Computed values

[HSE06-D3(BJ)//r2SCAN+rVV10] Si(110):H, reaction H* + H* → H2(g) (recombinative desorption) at two top atoms that surface each other across a trough (Si-H and Si-H), surface supercell of 1.25 nm² (remark: r2SCAN+rVV10 missed its lab check on barriers): activation barrier = 2.35 eV, reverse barrier (from the adsorbed products) = 0.08 eV
[rev-vdW-DF2//r2SCAN+rVV10] clean Mo(110), reaction [C5H7O2]* + MoO2Cl2 → Cl* + [C5H7O2]MoO2Cl* at a full inhibitor layer of acetylacetone (enol) (bound by Hacac → C5H7O2* + ½ H2; 3.3 per nm²), supercell area of 1.54 nm² (remark: not checked against measurements; an unconfirmed saddle; the adsorbed precursor is ionized, so this holds only at about one per cell): activation barrier (from the adsorbed state) = 1.53 eV
[r2SCAN+rVV10] amorphous InGaZnO₄ slab with an areal density of 6.9 OH per nm², etch step HF(g) → F (on 1 Ga) + H (on 1 O) (HF splitting its H-F bond, starting over Ga and O), cell area 1.16 nm² (remark: not checked against measurements; one patch of a glass that a learned potential made; the surface is metastable, as it has a lower form): activation barrier (from the adsorbed state) = 0.27 eV, transition-state energy (relative to the separated reactants) = -0.55 eV, reverse barrier = 0.42 eV
[r2SCAN+rVV10] otherwise H-covered 4H-SiC(0001) with bilayer steps, reaction SiHCl3(g) → SiHCl2* + Cl* (dissociative adsorption; SiHCl2 goes to the C atom and Cl to the Si atom) at an atom of a step's edge and a top atom bonded to it (bare C and bare Si), 2.62 nm² cell (remark: this method missed its lab check on barriers; no saddle was found; the barrier from the intact adsorbed state is unknown): activation barrier (from the start of the path) = 0.00 eV